{"formula": "ZnAl2O4 spinel", "sg": "No. 227", "xc": "r²SCAN", "lowest zone-center optical phonon frequency (negative if imaginary) [cm^-1]": 193.5, "average ε_∞": 3.223, "directionally averaged long-wavelength refractive index": 1.795, "n_e − n_o": 0.000, "lab value": "refractive index = 1.805 (spinel, at 589 nm, artificial)"}
{"formula": "HfPt2Se5Te", "sg": "No. 156", "case": "under biaxial strain of -2.4% in the (0001) plane, other dimensions fixed", "xc": "r²SCAN+D3(BJ)", "lowest zone-center optical phonon frequency (negative if imaginary) [cm^-1]": 22.87}
{"formula": "RbRhSe2 (rubidium rhodium selenide)", "sg": "No. 166", "xc": "GGA-PBEsol", "θ_D from elastic constants [K]": 260.8}
{"formula": "MnAg2AuS4 (manganese silver gold sulfide)", "sg": "No. 121", "case": "-0.5% biaxial strain parallel to (001)", "xc": "GGA-PBEsol", "magnetic moment per atom [μ_B/atom]": 0.2}
{"formula": "FeNi2Te3 (iron nickel telluride)", "sg": "No. 167", "xc": "SevenNet-0 (machine-learned potential)", "incompressibility [GPa]": 101}
{"formula": "IrIn6", "sg": "P4/mmm", "xc": "PET-OMAD-S (machine-learned potential)", "modulus of rigidity (Hill average) [GPa]": 16.37, "Hill-averaged Young's modulus [GPa]": 45.16, "C11 [GPa]": 95.00, "C12 [GPa]": 52.42, "C13 [GPa]": 44.45, "C33 [GPa]": 87.98}
{"formula": "InGeP", "sg": "Cm", "xc": "GGA-PBEsol", "mean bond length between the P site and its 13 nearest neighbours [Å]": 3.034}
{"formula": "Ta-W-Nb compound Ta2W2Nb", "sg": "No. 12", "xc": "HSE03+SOC", "density of states N(E) averaged over approximately E_F ± 0.2 eV [states/eV per atom]": 0.809}